Cu2SiO3 (Cmc2_1, No. 36) was studied in DFT (r2SCAN) (remark: doubtful), where its formation energy per atom equals -1.6 eV per atom.